[SevenNet-l3i5 (machine-learned potential)] Ge3N4 in P31c: E_form = -0.09 eV atom⁻¹ [measured: Ge3N4 (phase not stated): formation enthalpy -0.0935 eV/atom (298 K)]
[LDA] ilmenite-type magnesium metastannate in R-3: C33 = 243.1 GPa, C44 = 77.80 GPa, Hill-averaged Poisson ratio = 0.282, longitudinal wave velocity of the polycrystalline aggregate = 6.901 km s⁻¹, polycrystalline transverse sound velocity = 3.805 km s⁻¹, ΘD (elastic) = 568.0 K
[PBE] ZnCd3O4 in P-43m: mean atomic volume = 15.6 Å³/atom
[HSE06] IrCu3 in Fm-3m, using the CoCu3 cell parameters (remark: doubtful: the step to a band edge, which was taken from another method's bands, may not hold here): theoretical band gap = 0.00 eV
[r2SCAN+D3(BJ)] Hf2ZrTiO8 in R3m: electron effective mass m* = 2.72 m_e
[r2SCAN] löllingite (iron diarsenide) (remark: doubtful): hole conductivity effective mass (directional harmonic mean) = 1.699 m_e
[LDA] ordered Sn0.2Ge0.8Te in Cm, uniaxially strained by -1.2% along [100]: mean atomic volume = 26.8 Å³/atom
[PBEsol] MoIr3 in Pm-3m: DOS near EF (about ±0.2 eV) = 0.779 states/eV per atom, average Fermi velocity = 4.678 10⁵ m/s